Formula  Space group  Theory  Bulk modulus [GPa]
SnIr2Sb  Pmc2_1  r2SCAN+rVV10  158
La6Ge3N2  I4/mmm  DFT (r2SCAN)  63